First-principles data

r2SCAN meta-GGA predicts that LaNpAu4Ge4 (space group Cmmm) (remark: doubtful: the cell and its end members may not have kept one structure) has an energy of mixing from NpAu2Ge2 and LaAu2Ge2 in the I4/mmm structure of 263.5 meV/atom.